Calculated properties

compound; symmetry; method; remark; E_mix (ref. Zr4SiC2 and Hf4SiC2, both Cmcm) [meV/atom]
Hf2Zr2SiC2; Cmcm; r2SCAN+SOC; doubtful: it includes the strain energy of another functional's geometry; 23.82